| formula | symmetry | system | method | remark | result |
|---|---|---|---|---|---|
| (0001) hexagonal Pt3In surface | P63/mmc | 6.9 Å thick film | DFT-PBEsol | - | electron work function 5.19 eV |
| rhombohedral MgSc4Ag2Zn | R-3m | - | MS-PBEl | - | mean density of states in a window of roughly ±0.4 eV centred on EF 0.872 states/eV per atom |
| LiSrBO3 | P21/c | Si substituting for B, 1 in 4 | vdW-DF-cx | - | calculated energy gap between occupied and unoccupied states 1.029 eV |
| tetragonal Rb2LaNb2O7Cl | P4/mmm | substitutional N impurity at the O site (N_{O}) (6-fold site), x_N = 14.3% | DFT-HSE06 | doubtful: the cell's symmetry or starting geometry may have kept it from a lower structure | calculated energy gap between occupied and unoccupied states 0.000 eV |
| Ca3WN3 | P63/m | (0001) surface, 10.0 Å film | DFT-r2SCAN | doubtful: the reference from which the result counts may be unsound | surface energy per unit area 0.66 J/m² |
| SrCo2GeP | I4mm | (100) surface, 7.5 Å film | r2SCAN+rVV10 | doubtful: it includes the strain energy of another functional's geometry | surface energy per unit area 1.61 J/m² |
| hexagonal La2Pt3Sn | P63/mmc | neutral Pt vacancy (V_{Pt}) (next to 3 Pt), 36-atom supercell, referenced to the pure elements | TM | doubtful: it includes the strain energy of another functional's geometry | ΔEf 1.52 eV |
| (010) orthorhombic Sc6Ir5Pt surface | Cmmm | 13.3 Å thick film | r2SCAN+SOC | - | surface energy per unit area 2.09 J/m² |
| Mg3WO6 | P21/c | - | DFT-PBEsol | - | formation energy -2.55 eV atom⁻¹ |
| (100) monoclinic Ag4ZnIn2 surface | C2/m | 11.9 Å thick film | PET-OMat-S (machine-learned potential) | - | surface energy per unit area 0.56 J/m² |
| 6H-perovskite NaBa3Ru2O9 | - | substitutional Sb impurity at the Ru site (Sb_{Ru}), sublattice concentration 1/4 | r2SCAN+rVV10 | not the ground state; doubtful: it includes the strain energy of another functional's geometry | substitutional energy -1.23 eV |
| cubic VCr4Al | F-43m | neutral vanadium vacancy (Vac_{V}), 24-atom supercell, referenced to the pure elements | r2SCAN+rVV10 | - | ΔEf 5.10 eV |
| MgZn2Te3 | I-4m2 | (100) surface, 10.9 Å film | DFT (LDA) | - | calculated E_gap 1.69 eV |
| hexagonal VNiP | P-62m | neutral Ni vacancy (Vac_{Ni}), 27-atom supercell, referenced to the pure elements | DFT-r2SCAN | - | ΔEf 1.14 eV |
| ScI3 | R-3 | sheet, 2 layers | DFT (LDA) | - | electron affinity 4.38 eV |
| tetragonal Hf3MoRu2 | P4/mmm | - | DFT-r2SCAN | - | mean density of states in a window of roughly ±0.2 eV centred on EF 0.637 states/eV per atom |